With PET-MAD-S 1.6 (machine-learned potential), we obtain for Ga4In2As5Sb (space group P3m1) (remark: without LO-TO splitting) a highest Γ-point phonon frequency of 267 cm⁻¹.